Calculated properties

Q: What does MACE-MPA-0 (machine-learned potential) give for K substituting for Sr (8-fold site) in Sr2B2S5 (space group P1) (1 in 8)?
A: The substitution energy is 2.15 eV.

Q: What does HISS give for KTiPSe5 (space group C2/m)?
A: The computed minimum direct energy gap is 2.316 eV.

Q: What does DFT (PBEsol) give for a neutral I-on-Hg antisite in KHgC2N2I (space group Cmcm) (28-atom cell) (remark: doubtful)?
A: The net spin magnetic moment per cell is 0.090 μB and the highest spin magnetic moment among all atomic sites is 0.016 μB.

Q: What does DFT (r2SCAN) give for Nb2 O9 Sr3 Zn1 (space group No. 164)?
A: The E_f is -3.05 eV/atom.

Q: What does DFT (r2SCAN) give for Sr8Cu7Pd (space group Pmm2) (middle pair)?
A: The density of states N(E) averaged over approximately EF ± 0.4 eV is 0.568 states/eV per atom.

Task: estimate the hybrid DFT (HSE06) result for BaCaMg4Bi4 (space group Cmmm).
Answer: E_f -0.63 eV/atom

Q: What does r2SCAN+rVV10 give for a 2D sheet of Sb1 Se2 (space group No. 164) (number of layers: 3)?
A: The work function Φ is 5.45 eV.

Q: What does N12-SX give for Al1 Ca1 N3 Si1 (space group No. 4)?
A: The computed minimum direct energy gap is 4.818 eV and the hole effective mass mh* harmonically averaged over directions is 1.724 m₀.
As measured, Al1 Ca1 N3 Si1 (orthorhombic, Cmc21) has a band gap of 4.91 eV.

Q: What does r2SCAN+D3(BJ) give for Cl incorporated on the C sublattice in 3C-SiC (on 1 of 27 sublattice sites) (remark: doubtful)?
A: The net spin magnetic moment per cell is 0.407 μB and the highest spin magnetic moment among all atomic sites is 0.005 μB.

Q: What does EAM (force field) give for Al3 Co1 Ta2 (space group No. 194) (remark: doubtful: it relaxed to a cell whose proportions differ from the given one's by over 8%)?
A: The K0 is 126 GPa.

Task: estimate the WC result for a (0001) slab of As1 Cu1 Zn1 (space group No. 164) (t_film = 21.6 Å).
Answer: computed band-gap energy 0.00 eV

Task: estimate the hybrid DFT (HSE06) result for neutral antisite Mg on the Pd sublattice in Mg5 Pd1 (space group No. 157) (supercell size: 72 atoms, chemical potential limit: Mg-rich) (remark: doubtful: it includes the strain energy of another functional's geometry).
Answer: E_form 0.08 eV

Task: estimate the hybrid DFT (HSE06) result for the (11-20) surface of K4ZnSb2 (space group R-3m) (14.8 Å film).
Answer: valence band maximum below the vacuum level 3.32 eV

Q: What does MVS give for C2 Ge1 V4 Zn1 (space group No. 187)?
A: The density of states N(E) averaged over approximately EF ± 0.2 eV is 0.537 states/eV per atom.

Q: What does GAM give for Hg incorporated on the Zn sublattice in Pt1 Sr1 Zn1 (space group No. 187) (on 1 of 8 sublattice sites)?
A: The density of states N(E) averaged over approximately EF ± 0.4 eV is 0.409 states/eV per atom.

Task: estimate the DFT (PBEsol) result for Al3 Co1 Pd2 (space group No. 123).
Answer: density of states N(E) averaged over approximately EF ± 0.4 eV 0.415 states/eV per atom, spin polarization around the Fermi energy 7.47 % and highest spin magnetic moment among all atomic sites 0.456 μB

Q: What does hybrid DFT (HSE06) give for In incorporated on the Hf sublattice in Hf3 La2 O9 (space group No. 197) (on 1 of 6 sublattice sites)?
A: The computed largest Eg near the Fermi energy is 2.400 eV, the computed HOMO-LUMO gap is 1.823 eV, the net spin magnetic moment per cell is 1 μB and the highest spin magnetic moment among all atomic sites is 0.430 μB.

Task: estimate the optB88-vdW result for the (100) surface of YRu2GeSi (space group I4mm) (4.2 Å film).
Answer: work function Φ 4.57 eV

Q: What does r2SCANh give for vanadium incorporated on the Zn sublattice in rock-salt ZnO (6.25% V substitution) (remark: doubtful: the step to a band edge, which was taken from another method's bands, may not hold here)?
A: The computed HOMO-LUMO gap is 0.000 eV.

Q: What does HSE06+D3(BJ) give for a neutral Te-on-S antisite (site 1 of 3) in Ga4TeS3 (space group P3m1) (32-atom cell)?
A: The computed largest Eg near the Fermi energy is 0.994 eV and the computed HOMO-LUMO gap is 0.994 eV.

Q: What does TASK give for Pb incorporated on the P sublattice in P2 S6 Zr1 (space group No. 84) (on 1 of 8 sublattice sites)?
A: The net spin magnetic moment per cell is 1 μB and the highest spin magnetic moment among all atomic sites is 0.272 μB.

Task: estimate the BEEF-vdW result for Al incorporated on the Sn sublattice (site 2 of 4) in La3 Ru2 Sn7 (space group No. 10) (on 1 of 14 sublattice sites).
Answer: density of states N(E) averaged over approximately EF ± 0.4 eV 0.683 states/eV per atom

Task: estimate the DFT (r2SCAN) result for a neutral Cl vacancy in CaTlSbCl6 (space group P312) (27-atom cell).
Answer: average outward movement of the atoms coordinating the defect site -0.011 angstrom and maximum host-atom displacement 0.310 angstrom

Q: What does DFT (LDA) give for a 2D sheet of Br2 Cl1 Cr1 (space group No. 12) (number of layers: 2)?
A: The E_vac − E_CBM is 5.09 eV.